Simulation summary

compound, symmetry, system, theory, electronic DOS in a window of about ±0.4 eV centered on the Fermi energy [states/eV per atom]
hexagonal Ag2Al3La, "P6/mmm, no. 191", "Y substitutional on La (YLa), 1/9 substitution", HSE, 0.226
tetragonal MgPd2Y, "P4/mmm, no. 123", -, GGA-PBEsol, 0.419